Q: What does HSE06 hybrid DFT give for Nb<sub>3</sub>SiN (110) in No. 63 (9.4 Å slab)?
A: The vacuum work function is 3.78 eV.

Q: What does r2SCAN meta-GGA give for In<sub>5</sub>Ga<sub>3</sub>As<sub>3</sub>Sb<sub>5</sub> in No. 8?
A: The unit cell dimension a is 28.97 angstrom, the lattice parameter b is 4.401 angstrom and the c is 7.637 angstrom.

Task: estimate the HSE06 hybrid DFT result for a Si atom occupying a Ga lattice site (site 1 of 2) in HgGa<sub>2</sub>Po<sub>4</sub> in No. 82 (1 of 10 replaced).
Answer: theoretical max. energy gap near E<sub>F</sub> 0.308 eV and theoretical HOMO-LUMO energy gap ΔE<sub>HL</sub> 0.000 eV

Task: estimate the MACE-MPA-0 (machine-learned potential) result for the I(Te) defect (3-fold site) in monoclinic RuFeTe₄ in #10 (1 in 16).
Answer: substitution energy E<sub>sub</sub> 1.06 eV